According to PBEsol+DMFT, the FeBi2F8 (010) surface (space group No. 12) (t_film = 11.0 Å) has a largest lasting moment of a d shell in the paramagnet of 3.923 μB and a largest instantaneous moment of a d shell of 3.933 μB.

At the PBEsol+DMFT level, lead at the antimony position (PbSb) in PdNiSb (space group No. 216) (1 out of 8) shows a largest lasting moment of a d shell in the paramagnet of 0.090 μB and a largest instantaneous moment of a d shell of 0.973 μB.

At the PBEsol+DMFT level, a neutral Ge vacancy in Y2Co3Ge (space group P63/mmc) (36-atom cell) shows a largest lasting moment of a d shell in the paramagnet of 0.534 μB and a largest instantaneous moment of a d shell of 1.515 μB.

According to PBEsol+DMFT, the MnCu2Al Heusler alloy (110) surface (space group No. 225) (t_film = 4.1 Å) has a largest lasting moment of a d shell in the paramagnet of 3.736 μB and a largest instantaneous moment of a d shell of 3.829 μB.

At the PBEsol+DMFT level, B2 TiRu (space group No. 221) shows a largest lasting moment of a d shell in the paramagnet of 0.034 μB and a largest instantaneous moment of a d shell of 1.556 μB.

According to PBEsol+DMFT, Hf2VPtN (space group No. 123) has a largest lasting moment of a d shell in the paramagnet of 0.935 μB and a largest instantaneous moment of a d shell of 2.015 μB.

At the PBEsol+DMFT level, LaCo2SiP (space group No. 107) shows a largest lasting moment of a d shell in the paramagnet of 0.366 μB, a largest instantaneous moment of a d shell of 1.407 μB and a mass enhancement of the quasiparticles of 1.639.

According to PBEsol+DMFT, Mg3Nb2O7F (space group Cm) (far pair) has a largest lasting moment of a d shell in the paramagnet of 0.855 μB and a largest instantaneous moment of a d shell of 1.501 μB.

At the PBEsol+DMFT level, BaPd2SnSb (space group No. 11) shows a largest lasting moment of a d shell in the paramagnet of 0.021 μB, a largest instantaneous moment of a d shell of 0.664 μB and a mass enhancement of the quasiparticles of 1.012.

At the PBEsol+DMFT level, ZnBi2MnO6 (space group No. 146) shows a largest lasting moment of a d shell in the paramagnet of 2.939 μB and a largest instantaneous moment of a d shell of 3.135 μB.

At the PBEsol+DMFT level, gamma′-TiCo3 shows a largest lasting moment of a d shell in the paramagnet of 0.310 μB and a largest instantaneous moment of a d shell of 1.459 μB.

At the PBEsol+DMFT level, gold at the platinum position (Au_Pt) (site 1 of 4) in V2Pt9Ag (space group No. 123) (1 out of 18) shows a largest lasting moment of a d shell in the paramagnet of 0.741 μB and a largest instantaneous moment of a d shell of 1.978 μB.

At the PBEsol+DMFT level, the Y2MnGa3 (10-10) surface (space group No. 194) (t_film = 4.8 Å) shows a largest lasting moment of a d shell in the paramagnet of 3.379 μB and a largest instantaneous moment of a d shell of 3.560 μB.

At the PBEsol+DMFT level, the MnFeS3 (010) surface (space group No. 11) (t_film = 4.8 Å) shows a largest lasting moment of a d shell in the paramagnet of 1.843 μB and a largest instantaneous moment of a d shell of 2.551 μB.

At the PBEsol+DMFT level, a neutral oxygen monovacancy (VO) (next to 3 Cd and 1 Cu) in CuCd6InO8 (space group No. 111) (simulation box of 32 atoms) shows a largest lasting moment of a d shell in the paramagnet of 0.000 μB and a largest instantaneous moment of a d shell of 0.138 μB.

At the PBEsol+DMFT level, the BaMn2Bi2 (100) surface (space group No. 139) (t_film = 6.8 Å) (remark: not the ground state) shows a largest lasting moment of a d shell in the paramagnet of 3.446 μB and a largest instantaneous moment of a d shell of 3.600 μB.